Simulation summary

According to LDA, KORb in F-43m, no. 216 has an enthalpy of formation of -1.25 eV/atom. According to PBEsol, KO2Sc in P6_3/mmc, no. 194 has an enthalpy of formation of -2.84 eV/atom. At the PET-OMAD-S (machine-learned potential) level, AgMo2Ru in P4mm, no. 99 shows an enthalpy of formation of 0.42 eV/atom. According to MACE-MPA-0 (machine-learned potential), ZnV2Te4 in C2/m has an enthalpy of formation of -0.30 eV/atom.